Calculated properties

Formula	Symmetry	System	Method	Remark	Result
c-C(C)CCHCHCH on Al3Sc(111) with mixed Al/Sc termination	-	-	rev-vdW-DF2	this method missed its lab check	formation energy (against CH4(g) and H2(g)) 7.31 eV
the aqueous cleavage of the Si-Ge bond of Si(GeH3)(OH)2-GeH3 (a cluster model of SiGe) by HF	-	3 further explicit waters, etchant at 1 mol/L, associative path	ωB97M-V/SMD//B3LYP-D4	this method missed its lab check; ωB97M-V's barriers for Ge and SiGe are far above those from measured etch rates	Gibbs energy barrier at 25 °C (largest rise from the reactants or any minimum reached first) 53.7 kJ/mol; log10 of the Eyring rate per bond in s⁻¹ (25 °C, 1 mol/L of etchant) 3.4; log10 of the second-order Eyring rate constant per bond in L mol⁻¹ s⁻¹ (25 °C, dilute limit) 3.4
conversion of Al(N(CH3)2)F(ad) to AlF(ad) + N(CH3)2(ad) on the mixed Al/Co termination of CoAl(110)	-	-	rev-vdW-DF2	this method puts whole depositions too far uphill	reaction energy (each species adsorbed separately) 0.15 eV
single Mo adatom on the Cu_0.75Zr_0.25 top layer of Cu(111)	-	-	PBEsol	the same calculation in r2SCAN+rVV10 missed its lab check on metal adatoms; the added element's arrangement is assumed	adsorption energy from the free atom (negative if bound) -3.893 eV
second intermediate for Si-N bond breaking in silicon nitride wet etching (cluster model Si(NH2)2(OH)-N(SiH3)2, aqueous, H2O attack assisted by H3PO4)	-	3 further explicit waters, etchant at 1 mol/L, associative path; at this point: adduct	ωB97M-V/SMD//B3LYP-D4	-	Si-N Wiberg bond order (bond to the leaving group) 0.70; intrinsic atomic orbital charge on the central Si 1.79 e; intrinsic atomic orbital charge on the leaving N -1.34 e
Ti-doped polar orthorhombic ZrO2 (Pca2₁) with Ti on 18.8% of cation sites	-	stress-free, one quasi-random Zr26Ti6O64 cell	HSE06	-	mean static permittivity (at fixed strain) 31.4; static permittivity along the long axis a (at fixed strain) 23.2; static permittivity along b (at fixed strain) 34.1; static permittivity along the polar axis c (at fixed strain) 36.9
F-terminated β-Ga2O3(010) (11.6 F/nm²)	-	ligand transfer F* + Al(CH3)3 → CH3* + AlF(CH3)2, which hands CH3 to a top Ga atom (originally bonded to 3 F and 2 O; already with 2 CH3 in place of as many F; already 2.8 Å from its original site), 1.37 nm² cell	HSE06-D3(BJ)//r²SCAN+rVV10	not checked against measurements; a surface atom is also pulled from its site; the surface is metastable, as it has a lower form	reaction energy (from the separated reactants to the adsorbed products, before desorption) -1.33 eV
Si	P63/mmc, no. 194	Pb-on-Si substitutional defect at the (0001)-plane I3 (T2) SF, charge 0, relative to its site in the bulk	r²SCAN (VASP)	not checked against measurements	site energy (1.2 Å from the fault's middle, in hexagonal stacking) 0.006 eV; site energy (2.0 Å from the fault's middle, in cubic stacking) 0.069 eV; site energy (4.3 Å from the fault's middle, in cubic stacking) 0.070 eV; site energy (5.1 Å from the fault's middle, in hexagonal stacking) 0.016 eV; site energy (13.8 Å from the fault's middle, in hexagonal stacking) -0.001 eV
amorphous Al2O3 film surface with an areal OH density of 7.2/nm²	-	reaction BuNH2 → C4H10N* + H* (by N-H scission; BuNH2 = butylamine), 1.11 nm² cell	rev-vdW-DF2//r²SCAN+rVV10	not checked against measurements; one patch of a glass that a learned potential made; the slab has a lower form	reaction energy (from the separated reactants to the adsorbed products) -0.31 eV
low-density a-InGaZnO4 (ρ = 5.24 g/cm³)	-	Zn atom (bonded to 4 O; 2.45 Å from the defect) at interstitial H (charge -1; as H on metal; nearest metals In at 1.8 Å, Zn at 2.0 Å, Zn at 2.4 Å, Zn at 2.5 Å and In at 3.2 Å)	r²SCAN	such values missed their lab check; a learned potential made the glass; usually not the lowest form at this charge	quadrupole coupling C_Q of ⁶⁷Zn 21.9 MHz; field-gradient asymmetry η 0.83
rutile TiO2 with 1 Bi for Ti and 1 interstitial H in 8 formula units	-	lowest arrangement found, stress-free, space group P1, the ideal rutile cell's axes a ≤ b, single domain at 0 K and fixed strain	PBEsol	the same calculation in r2SCAN+rVV10 missed its lab check; the cell is polar, so this may be a frozen ferroelectric's response; undoped rutile TiO2 comes out much too soft	mean static permittivity 57.0; static permittivity along a 47.5; static permittivity along b 52.7; static permittivity along c 70.8
a-GeS2	-	reaction S-S + HF → S-F + H-S of one molecule with one S-S bond, lowest found in a search over such bonds	r²SCAN on r²SCAN+rVV10 geometries	the same calculation in r2SCAN+rVV10 missed its lab check on reaction energies; a learned potential made the glass	reaction energy (from the free gas and the empty glass, negative if favourable) 0.99 eV